First-principles data

Tl4SnS3 (P4/ncc, tetragonal) by r²SCAN+rVV10 -> average net Bader charge per Tl atom 0.51 e, average net Bader charge per Sn atom 0.95 e, average net Bader charge per S atom -1.00 e
Zr4CuInN2 (P-6m2, hexagonal) by DFT (r2SCAN) -> average net Bader charge per Zr atom 1.55 e, average net Bader charge per Cu atom -1.32 e, average net Bader charge per In atom -0.96 e, average net Bader charge per N atom -1.97 e
Sc2AsSe (Pmmn, orthorhombic) by DFT (r2SCAN) -> average net Bader charge per Sc atom 1.64 e, average net Bader charge per As atom -1.83 e, average net Bader charge per Se atom -1.46 e
YSc5Au6 (Immm, orthorhombic) by DFT (r2SCAN) -> average net Bader charge per Y atom 1.73 e, average net Bader charge per Sc atom 1.65 e, average net Bader charge per Au atom -1.67 e
cubic cadmium selenide (F-43m, cubic) by r²SCAN+rVV10 -> average net Bader charge per Cd atom 0.81 e, average net Bader charge per Se atom -0.81 e
C18H22CuN4O8 (P-1) by r²SCAN+rVV10 -> average net Bader charge per N atom -1.25 e, average net Bader charge per H atom 0.16 e, average net Bader charge per Cu atom 1.18 e, average net Bader charge per C atom 0.57 e, average net Bader charge per O atom -1.25 e
BaLaPd2Sn4 (Amm2, orthorhombic) by DFT (r2SCAN) -> average net Bader charge per Ba atom 1.25 e, average net Bader charge per La atom 1.55 e, average net Bader charge per Pd atom -0.95 e, average net Bader charge per Sn atom -0.22 e
La2Pt4Sn3Sb (P-4m2, tetragonal) by DFT (r2SCAN) -> average net Bader charge per La atom 1.65 e, average net Bader charge per Pt atom -1.28 e, average net Bader charge per Sn atom 0.51 e, average net Bader charge per Sb atom 0.30 e
RbNa2YCl6 (R3, rhombohedral) by r²SCAN+rVV10 -> average net Bader charge per Rb atom 0.87 e, average net Bader charge per Na atom 0.88 e, average net Bader charge per Y atom 2.19 e, average net Bader charge per Cl atom -0.81 e
Sr3Co2O7 (I4/mmm, tetragonal) by r²SCAN+U -> average net Bader charge per Sr atom 1.61 e, average net Bader charge per Co atom 1.75 e, average net Bader charge per O atom -1.19 e
La2CoSi2 (C2/m, monoclinic) by DFT (r2SCAN) -> average net Bader charge per La atom 1.36 e, average net Bader charge per Co atom -0.59 e, average net Bader charge per Si atom -1.06 e
Mg2IrAl (P63/mmc, hexagonal) by DFT (r2SCAN) -> average net Bader charge per Mg atom 1.53 e, average net Bader charge per Ir atom -4.65 e, average net Bader charge per Al atom 1.58 e